DFT results

| crystal | symmetry | system | functional | remark | total boron spin population [electrons] | total nitrogen spin population [electrons] | total sulfur spin population [electrons] |
|---|---|---|---|---|---|---|---|
| BN (boron nitride) | F-43m | complex formed by a nitrogen vacancy defect and sulfur incorporated on the nitrogen sublattice, charge state +1, total spin 1/2, point group approx. Cs | HSE | a lower, rearranged state exists | 0.82 | 0.17 | 0.02 |